{"compound": "In2BNP2", "space_group": "Cm", "system": "-1.5% uniaxial strain along [001]", "method": "hybrid DFT (HSE06)", "calculated lowest direct band-gap energy E_dir [eV]": 0.718, "strain energy per atom [meV/atom]": 1.544, "axial stress under uniaxial loading (tensile positive) [GPa]": -1.919}